Simulation summary

Ba2O4Ti (I4/mmm) by PBE → shear modulus (VRH average) 54.72 GPa, E_Hill 139.1 GPa, second-order elastic constant C11 187.2 GPa, second-order elastic constant C12 69.14 GPa, second-order elastic constant C13 61.46 GPa
CoFe2Ni4Pd (C2/m), uniaxial strain ∥ [010]: -0.75% by PBE → magnetic moment 1.29 μ_B/atom
BiPb (P4/mmm) by PET-OMAD-S (machine-learned potential) → average volume per atom 30.2 A^3/atom
FeCoB2 (Cc) by r2SCAN (remark: doubtful: it includes the strain energy of another functional's geometry) → E − E(P21/m ordering) 9.918 meV/atom